First-principles data

* Pt₂Cu₅Ag in I4/mmm, #139: PET-OMAD-S (machine-learned potential) elastic Debye temperature 292.8 K
* SrCd₅Se₆ in C2/m, #12: PET-OMat-S+D3(BJ) (machine-learned potential) elastic Debye temperature 243.2 K
* CsScS₂ in P-3m1, #164: DFT-PBEsol elastic Debye temperature 302.6 K
* Cs2CaH2F2 in I4/mmm: optB88-vdW elastic Debye temperature 230.8 K
* Ca₃SnS₄ in P4/mmm, #123: DFT (LDA) elastic Debye temperature 402.6 K
* SrPd₂Sb in R-3m, #166: DFT-PBEsol elastic Debye temperature 225.3 K
* RbLiMg3O4 in Cm: DFT-PBEsol elastic Debye temperature 526.6 K
* ZrNiCuAl in P-6m2, #187: PET-OMat-S (machine-learned potential) elastic Debye temperature 402.9 K
* Ba₃Cd₃SbAs₂H₃ in R3, #146: HSEsol elastic Debye temperature 255.8 K
* CaMgGe in Pnma, #62: DFT-r2SCAN elastic Debye temperature 417.9 K
* MnHfN2 in P3m1: DFT-PBEsol elastic Debye temperature 461.3 K
* Ba4Sb3AsO14 in C2/m: SevenNet-l3i5 (machine-learned potential) elastic Debye temperature 452.6 K
* ZrRu₂Sb in P4/mmm, #123: DFT-PBEsol elastic Debye temperature 358.9 K
* CsSeO₄ in P-1, #2: DFT-PBEsol elastic Debye temperature 148.8 K
* BeZn₄S₅ in I-4m2, #119: DFT-PBEsol elastic Debye temperature 396.1 K
* InScZnO₄ in R3m, #160: DFT-PBEsol elastic Debye temperature 449.4 K